Calculated properties

| crystal | symmetry | system | theory | mean density of states in a window of roughly ±0.4 eV centred on EF [states/eV per atom] |
|---|---|---|---|---|
| ZrHf3C3N | R3m | P-for-C substitution (site 3 of 3), on 1 of 12 sublattice sites | AM05 | 0.194 |